Calculated properties

Crystal; Space group; Case; Theory; Remark; Result; experiment
titanium vanadium silicide (TiVSi4); Amm2; -; PBE; -; N(E) within ~0.2 eV of E_F 0.524 states/eV per atom; -
tantalum titanium nitride (TaTiN2); P4/mmm; +0.8% biaxial strain parallel to (001); LDA; -; cell volume per atom 9.9 Å³/atom; -
MnRh2Sn; Fm-3m; on the lattice of MnRh2Ge; PBEsol; -; net magnetic moment μ 1.13 μB/atom; unstrained MnRh2Sn (L2_1, Fm-3m): saturation moment per atom 0.775 μB
platinum telluride (PtTe2); P-3m1; uniaxially strained by +3% along [0001]; rev-vdW-DF2; without LO-TO splitting; highest Γ-point phonon frequency 165 cm^-1; -
titanium tantalum niobium nitride (TiTaNb5N7); I4mm; sheared by +3.6% between the [001] and [100] axes; PBE; -; "N(E) within ~0.4 eV of E_F 0.454 states/eV per atom; E(ε) − E(0) 3.569 meV per atom; shear stress 3.061 GPa"; -
CoAl2; I4/mmm; -; PBE; -; "C13 110.4 GPa; C33 202.0 GPa; C44 138.5 GPa; Poisson's ratio ν_H in the Hill approximation 0.302"; -
ordered Sc0.5Ga0.5N; P4/mmm; +4.5% biaxial strain parallel to (001); PBEsol; -; cell volume per atom 11.1 Å³/atom; -
ordered TaW0.5Mo0.5S4; Cm; sheared by +3% between the [010] and [100] axes; PBE+D3(BJ); -; "N(E) within ~0.4 eV of E_F 0.413 states/eV per atom; E(ε) − E(0) 0.845 meV per atom; shear stress 0.475 GPa"; -
Fe9CoPd2; P4/mmm; -; PBEsol; -; net magnetic moment μ 2.21 μB/atom; -
Ti-Ag-Al compound TiAgAl2; P4/mmm; -; PET-OMat-S (machine-learned potential); without LO-TO splitting; highest Γ-point phonon frequency 315 cm^-1; -
cobalt nickel silicide (CoNi3Si2); P21/m; +3.6% biaxial strain parallel to (001); PBE; -; N(E) within ~0.4 eV of E_F 0.552 states/eV per atom; -
double perovskite LiSr2ReO6; Fm-3m; uniaxially strained by +3% along [111]; optB86b-vdW; -; computed min. direct gap 1.852 eV; -